| crystal | symmetry | functional | mixing energy relative to HfSTe and HfSeTe in the P2/m structure [meV atom⁻¹] |
|---|---|---|---|
| monoclinic Hf4Se3STe4 | Cm, no. 8 | rev-vdW-DF2 | 1.091 |